DFT results

beta-Si3N4 (P63/m), Ge on Si's site next to interstitial O, charge -1, spin 1/2, about C1 symmetry, nucleus: N with 2 Si at 1.71 to 1.78 Å and 1 Ge at 1.82 Å, 2.17 Å from the atom with the most spin / r2SCAN on HSE06 geometries (remark: this charge is never the stable one; the sign means little, as η is near 1) / quadrupole coupling eQVzz/h of ¹⁴N: 1.56 MHz
gallium(III) nitride, N self-interstitial, charge +1, spin 1, about Cs symmetry, nucleus: N with 4 Ga at 1.90 to 1.96 Å, 2.85 Å from the atom with the most spin, mean of 2 alike / r2SCAN on HSE06 geometries (remark: the sign means little, as η is near 1) / quadrupole coupling eQVzz/h of ¹⁴N: -0.53 MHz
aluminum nitride, Si substitutional on N, charge 0, spin 1/2, about C1 symmetry, nucleus: N with 4 Al at 1.88 to 1.91 Å, 3.13 Å from the atom with the most spin, mean of 2 alike / r2SCAN on HSE06 geometries / quadrupole coupling eQVzz/h of ¹⁴N: 0.28 MHz / net spin on the atom (in its Voronoi cell): 0.074 electrons
Si2N2O (Cmc21), vacancy of O next to a vacancy of Si, charge -3, spin 1/2, about C1 symmetry, nucleus: N with 3 Si at 1.72 to 1.76 Å, 1.76 Å from the atom with the most spin / r2SCAN on HSE06 geometries / quadrupole coupling eQVzz/h of ¹⁴N: -1.98 MHz / net spin on the atom (in its Voronoi cell): 0.090 electrons